compound & symmetry & system & theory & remark & result & experimental value \\
\hline
HfV3Si4Ge4 & C222 & - & PBEsol & - & computed electronic band gap 0.00 eV & - \\
(100) YMnAl surface & P4/nmm & thickness t = 6.3 Å & PBEsol & - & surface energy γ 1.46 J m-2 & - \\
α-quartz SiO2 & - & gallium at the silicon position (GaSi), 1 in every 9 substituted & PBE & - & net spin magnetization integrated over the cell 0.999 Bohr magnetons; largest single-site spin moment (m_max) 0.153 Bohr magnetons & - \\
(100) AuCu surface & Pmmn & thickness t = 4.2 Å & LDA & doubtful: it includes the strain energy of another functional's geometry & surface energy γ 1.73 J m-2 & - \\
Zr2TiSnN4Cl4 & Fmm2 & antimony at the zirconium position (SbZr), 1 in every 6 substituted & PBE+D3(BJ) & - & energy of substitution 5.66 eV & - \\
In3Al3As5P & Cm & - & GW (G0W0@PBE) & - & computed electronic band gap 1.36 eV & - \\
Ge4Si3C & Cm & (010) surface, 7.5 Å film & SCAN & - & density of states N(E) averaged over approximately E_F ± 0.2 eV 0.108 states/eV per atom & - \\
(010) TiPtSi surface & Pnma & thickness t = 9.4 Å & PET-OMat-S (machine-learned potential) & - & surface energy γ 2.12 J m-2 & - \\
(110) W surface & - & thickness t = 13.4 Å & PBEsol & - & density of states N(E) averaged over approximately E_F ± 0.2 eV 0.620 states/eV per atom & - \\
(100) HfTiO4 surface & I-4m2 & thickness t = 3.9 Å & HSEsol & - & computed electronic band gap 5.44 eV & HfTiO4 (orthorhombic, Pbcn): optical gap = 3.42 eV (film, annealed, indirect allowed transition, XPS Hf:Ti 0.38:0.62, optical absorption) \\
Ge4Te3Se & R3m & - & PBEsol & doubtful: it includes the strain energy of another functional's geometry & E_form -0.10 eV/atom & - \\
Ru2GaP & P21 & - & PET-OMAD-S (machine-learned potential) & without LO-TO splitting & highest optical phonon frequency at Γ 442 cm^-1 & - \\
PbSiC2 & R3m & - & PBEsol & - & unit-cell parameter a 3.388 Å; c-axis lattice parameter 16.87 Å; mass density 7.702 g/cm^3; average nearest-neighbor distance ⟨d_NN⟩ 1.969 Å; min. internuclear distance 1.837 Å & - \\
(101) Rh2Cu surface & I4/mcm & thickness t = 9.1 Å & PBE & - & average nearest-neighbor distance ⟨d_NN⟩ 2.486 Å; slab thickness between the outermost nuclei 8.335 Å; min. internuclear distance 2.401 Å & - \\
AlIn7O12 & P1 & - & MACE-MPA-0+D3(BJ) (machine-learned potential) & - & G_Hill 71.92 GPa; Young's modulus E in the Hill approximation 188.8 GPa; highest Gamma-point phonon wavenumber of the calculated cell 616.8 cm^-1; formation energy referenced to the Pbcn phases of In2O3 and Al2O3 28.54 meV/atom; Poisson's ratio (Hill) 0.313; polycrystalline longitudinal sound velocity 6.101 km/s & - \\
AgTiGe & - & (10-10) thin film, ca. 12 Å thick, in the ordered crystal's own setting & r²SCAN & - & magnetization M 0.33 Bohr magnetons per atom & - \\
BN & P-6m2 & isolated sheet, 1 ML & rev-vdW-DF2 & - & cleavage energy E_cl 0.35 J m-2 & - \\
(100) rutile HfO2 surface & - & thickness t = 12.0 Å & LDA & - & electron affinity χ 4.03 eV & HfO2 (phase not stated): electron affinity = 2.5 eV \\
(010) Al2PAs surface & Cm & thickness t = 6.0 Å & SevenNet-0 (machine-learned potential) & - & surface energy γ 0.71 J m-2 & - \\
PaIr3 & P4/mmm & neutral protactinium antisite on the iridium site (PaIr) (site 2 of 2), biaxially strained by +2.4% in the (001) plane, cell of 32 atoms & r²SCAN & - & density of states N(E) averaged over approximately E_F ± 0.4 eV 0.582 states/eV per atom & - \\
(100) Zr3Ga2 surface & P4/mbm & thickness t = 14.5 Å & r²SCAN & - & density of states N(E) averaged over approximately E_F ± 0.2 eV 1.108 states/eV per atom & - \\
(10-10) Ru surface & - & thickness t = 9.4 Å & PBEsol & - & vacuum work function 4.62 eV & work function = 4.6 eV (single crystal, (10-10) face, recommended from several methods) \\
(010) InSe surface & Pnnm & thickness t = 22.2 Å & SCAN & doubtful: it includes the strain energy of another functional's geometry & surface energy γ 0.79 J m-2 & - \\
(10-10) wurtzite GaP surface & P63mc & thickness t = 13.2 Å & HSE06@PBE & - & ionization potential 5.60 eV & GaP (F-43m): ionisation energy = 6.01 eV \\